DFT results

Calculations on Ti₂GaC MAX phase with r²SCAN yield a mean surface energy of the equilibrium shape of 2.17 J/m², a share of the equilibrium shape on its main form of face of 42 %, a flatness of the equilibrium shape of 1, an elongation of the equilibrium shape of 1.17, a sphericity of the equilibrium shape of 0.93 and a formation energy of a 5 nm particle of -0.614 eV per atom.
With r²SCAN, we obtain for Ta₂V₂C₃ (R3̄m, no. 166) a mean surface energy of the equilibrium shape of 2.03 J/m², a share of the equilibrium shape on its main form of face of 84 %, a flatness of the equilibrium shape of 1.07, an elongation of the equilibrium shape of 1, a sphericity of the equilibrium shape of 0.84 and a formation energy of a 5 nm particle of -0.422 eV per atom.
With r2SCAN+rVV10, we obtain for Mg₅Rh₃ (P4/mmm, no. 123) a mean surface energy of the equilibrium shape of 1.194 J/m², a share of the equilibrium shape on its main form of face of 50 %, a flatness of the equilibrium shape of 2.26, an elongation of the equilibrium shape of 1, a sphericity of the equilibrium shape of 0.82 and a formation energy of a 5 nm particle of -0.234 eV per atom.
Calculations on BaGe (Pnma, no. 62) with r2SCAN+rVV10 yield a mean surface energy of the equilibrium shape of 0.672 J/m², a share of the equilibrium shape on its main form of face of 31 %, a flatness of the equilibrium shape of 1.15, an elongation of the equilibrium shape of 1.06, a sphericity of the equilibrium shape of 0.94 and a formation energy of a 5 nm particle of -0.560 eV per atom.
Calculations on Fe₇Ni₅ (P4/mmm, no. 123) with r²SCAN yield a mean surface energy of the equilibrium shape of 2.43 J/m², a flatness of the equilibrium shape of 1, an elongation of the equilibrium shape of 1.02, a sphericity of the equilibrium shape of 0.93 and a formation energy of a 5 nm particle of 0.143 eV per atom.
Calculations on Ag₁₃Zn₂ (C2/m, no. 12) with r2SCAN+rVV10 yield a mean surface energy of the equilibrium shape of 1.242 J/m², a share of the equilibrium shape on its main form of face of 30 %, a flatness of the equilibrium shape of 1.01, an elongation of the equilibrium shape of 1, a sphericity of the equilibrium shape of 0.94 and a formation energy of a 5 nm particle of 0.158 eV per atom.
With r²SCAN, we obtain for Nb₃Be₃B (Fd3̄m, no. 227) a mean surface energy of the equilibrium shape of 2.30 J/m², a share of the equilibrium shape on its main form of face of 39 %, a flatness of the equilibrium shape of 1, an elongation of the equilibrium shape of 1, a sphericity of the equilibrium shape of 0.97 and a formation energy of a 5 nm particle of 0.070 eV per atom.
With r²SCAN, we obtain for Sc₆GeS₄ (C2/m, no. 12) a mean surface energy of the equilibrium shape of 0.747 J/m², a share of the equilibrium shape on its main form of face of 65 %, a flatness of the equilibrium shape of 1.04, an elongation of the equilibrium shape of 1.02, a sphericity of the equilibrium shape of 0.81 and a formation energy of a 5 nm particle of -1.585 eV per atom.
Calculations on Li5NiNb6O18 (P3) with r²SCAN yield a mean surface energy of the equilibrium shape of 0.94 J/m², a share of the equilibrium shape on its main form of face of 78 %, a flatness of the equilibrium shape of 1, an elongation of the equilibrium shape of 1.07, a sphericity of the equilibrium shape of 0.87 and a formation energy of a 5 nm particle of -2.588 eV per atom.
Calculations on perovskite CaHfO₃ with PBEsol yield a mean surface energy of the equilibrium shape of 1.35 J/m², a share of the equilibrium shape on its main form of face of 41 %, a flatness of the equilibrium shape of 1.01, an elongation of the equilibrium shape of 1.04, a sphericity of the equilibrium shape of 0.94 and a formation energy of a 5 nm particle of -3.294 eV per atom.
Calculations on Hf₂Al₄C₅ (P6₃mc, no. 186) with r²SCAN yield a mean surface energy of the equilibrium shape of 1.57 J/m², a share of the equilibrium shape on its main form of face of 56 %, a flatness of the equilibrium shape of 1.414, an elongation of the equilibrium shape of 1, a sphericity of the equilibrium shape of 0.83 and a formation energy of a 5 nm particle of -0.354 eV per atom.
Calculations on ZrTi4N6 (C2/m) with r²SCAN yield a mean surface energy of the equilibrium shape of 1.221 J/m², a share of the equilibrium shape on its main form of face of 61 %, a flatness of the equilibrium shape of 1.2, an elongation of the equilibrium shape of 1.02, a sphericity of the equilibrium shape of 0.81 and a formation energy of a 5 nm particle of -1.626 eV per atom.
With r2SCAN+rVV10, we obtain for fcc Ag a mean surface energy of the equilibrium shape of 1.259 J/m², a share of the equilibrium shape on its main form of face of 46 %, a flatness of the equilibrium shape of 1, an elongation of the equilibrium shape of 1, a sphericity of the equilibrium shape of 0.96 and a formation energy of a 5 nm particle of 0.169 eV per atom. In the lab, it shows a mean surface energy of 1.12 J/m² (polycrystal).
Calculations on Hf5Ge3 (P63/mcm) with PBEsol yield a mean surface energy of the equilibrium shape of 2.037 J/m², a share of the equilibrium shape on its main form of face of 33 %, a flatness of the equilibrium shape of 1.1, an elongation of the equilibrium shape of 1, a sphericity of the equilibrium shape of 0.96 and a formation energy of a 5 nm particle of -0.454 eV per atom.
Calculations on TaO (Pm3̄m, no. 221) with PBEsol yield a mean surface energy of the equilibrium shape of 2.049 J/m², a share of the equilibrium shape on its main form of face of 51 %, a flatness of the equilibrium shape of 1, an elongation of the equilibrium shape of 1, a sphericity of the equilibrium shape of 0.92 and a formation energy of a 5 nm particle of -1.864 eV per atom.
Calculations on Cr₈O₂₁ (P1̄, no. 2) with r2SCAN+U yield a mean surface energy of the equilibrium shape of 0.33 J/m².
Calculations on ScZr₂N₃ (P6₃mc, no. 186) with r²SCAN yield a mean surface energy of the equilibrium shape of 2.172 J/m², a share of the equilibrium shape on its main form of face of 45 %, a flatness of the equilibrium shape of 1, an elongation of the equilibrium shape of 1.32, a sphericity of the equilibrium shape of 0.93 and a formation energy of a 5 nm particle of -1.844 eV per atom.
Calculations on Sr₅Ti₅O₁₃ (P4/m, no. 83) with r²SCAN yield a mean surface energy of the equilibrium shape of 1.106 J/m², a share of the equilibrium shape on its main form of face of 24 %, a flatness of the equilibrium shape of 1, an elongation of the equilibrium shape of 1.08, a sphericity of the equilibrium shape of 0.95 and a formation energy of a 5 nm particle of -3.124 eV per atom.
With r²SCAN, we obtain for Zn₄Ta₂O₉ (P3̄c1, no. 165) a mean surface energy of the equilibrium shape of 0.91 J/m², a share of the equilibrium shape on its main form of face of 42 %, a flatness of the equilibrium shape of 1.108, an elongation of the equilibrium shape of 1, a sphericity of the equilibrium shape of 0.90 and a formation energy of a 5 nm particle of -2.217 eV per atom.
With PBEsol, we obtain for La2Cu2In (P4/mbm) a mean surface energy of the equilibrium shape of 1.021 J/m², a share of the equilibrium shape on its main form of face of 40 %, a flatness of the equilibrium shape of 1.07, an elongation of the equilibrium shape of 1, a sphericity of the equilibrium shape of 0.95 and a formation energy of a 5 nm particle of -0.132 eV per atom.
Calculations on In3Te2Se2 (R-3m) with r2SCAN+rVV10 yield a mean surface energy of the equilibrium shape of 0.248 J/m², a share of the equilibrium shape on its main form of face of 49 %, a flatness of the equilibrium shape of 2.2, an elongation of the equilibrium shape of 1, a sphericity of the equilibrium shape of 0.81 and a formation energy of a 5 nm particle of -0.436 eV per atom.
With r²SCAN, we obtain for α-Zr (P63/mmc) a mean surface energy of the equilibrium shape of 1.797 J/m², a share of the equilibrium shape on its main form of face of 34 %, a flatness of the equilibrium shape of 1, an elongation of the equilibrium shape of 1.06, a sphericity of the equilibrium shape of 0.98 and a formation energy of a 5 nm particle of 0.335 eV per atom. Measurements on it find a mean surface energy of 1.9 J/m² (α (hcp)).
Calculations on In₂GeSe (I4̄2d, no. 122) with PBEsol yield a mean surface energy of the equilibrium shape of 0.50 J/m², a share of the equilibrium shape on its main form of face of 40 %, a flatness of the equilibrium shape of 1, an elongation of the equilibrium shape of 1.13, a sphericity of the equilibrium shape of 0.95 and a formation energy of a 5 nm particle of -0.080 eV per atom.
Calculations on Mg4TeSe3 (P-43m) with r2SCAN+rVV10 yield a mean surface energy of the equilibrium shape of 0.56 J/m², a share of the equilibrium shape on its main form of face of 100 %, a flatness of the equilibrium shape of 1, an elongation of the equilibrium shape of 1, a sphericity of the equilibrium shape of 0.905 and a formation energy of a 5 nm particle of -1.198 eV per atom.
Calculations on Sc₆Co₅ (I4/mmm, no. 139) with r²SCAN yield a mean surface energy of the equilibrium shape of 1.492 J/m², a share of the equilibrium shape on its main form of face of 41 %, a flatness of the equilibrium shape of 1.76, an elongation of the equilibrium shape of 1, a sphericity of the equilibrium shape of 0.87 and a formation energy of a 5 nm particle of -0.069 eV per atom.
With r²SCAN, we obtain for Mn₇Fe (P4/mmm, no. 123) a mean surface energy of the equilibrium shape of 1.70 J/m², a flatness of the equilibrium shape of 1, an elongation of the equilibrium shape of 1, a sphericity of the equilibrium shape of 0.95 and a formation energy of a 5 nm particle of 0.225 eV per atom.
With r2SCAN+rVV10, we obtain for InAsSe (Pnma, no. 62) a mean surface energy of the equilibrium shape of 0.62 J/m², a share of the equilibrium shape on its main form of face of 31 %, a flatness of the equilibrium shape of 1.19, an elongation of the equilibrium shape of 1.08, a sphericity of the equilibrium shape of 0.944 and a formation energy of a 5 nm particle of -0.308 eV per atom.
Calculations on SrMg₃Ag₂ (P6/mmm, no. 191) with r2SCAN+rVV10 yield a mean surface energy of the equilibrium shape of 0.91 J/m², a share of the equilibrium shape on its main form of face of 26 %, a flatness of the equilibrium shape of 1, an elongation of the equilibrium shape of 1.08, a sphericity of the equilibrium shape of 0.98 and a formation energy of a 5 nm particle of -0.026 eV per atom.
With LDA, we obtain for ZrGeTe (P4/nmm, no. 129) a mean surface energy of the equilibrium shape of 0.69 J/m², a share of the equilibrium shape on its main form of face of 59 %, a flatness of the equilibrium shape of 3.2, an elongation of the equilibrium shape of 1, a sphericity of the equilibrium shape of 0.74 and a formation energy of a 5 nm particle of -0.742 eV per atom.
With optB86b-vdW, we obtain for NiTe (R3̄m, no. 166) (remark: with most of the surface rearranged) a mean surface energy of the equilibrium shape of 0.45 J/m², a share of the equilibrium shape on its main form of face of 45 %, a flatness of the equilibrium shape of 1.62, an elongation of the equilibrium shape of 1 and a formation energy of a 5 nm particle of -0.079 eV per atom.
With r²SCAN, we obtain for Sc5N4 (C2/m) a mean surface energy of the equilibrium shape of 1.367 J/m², a share of the equilibrium shape on its main form of face of 67 %, a flatness of the equilibrium shape of 1.01, an elongation of the equilibrium shape of 1.03, a sphericity of the equilibrium shape of 0.81 and a formation energy of a 5 nm particle of -1.792 eV per atom.
Calculations on Pd₁₃Ge₂ (C2/m, no. 12) with r²SCAN yield a mean surface energy of the equilibrium shape of 1.45 J/m², a share of the equilibrium shape on its main form of face of 25 %, a flatness of the equilibrium shape of 1.01, an elongation of the equilibrium shape of 1.01, a sphericity of the equilibrium shape of 0.95 and a formation energy of a 5 nm particle of -0.040 eV per atom.